compound	space group	method	remark	direction-averaged optical dielectric constant	direction-averaged n(0)
K2S3SeTa2	P3m1	PBEsol	doubtful	10.59	3.254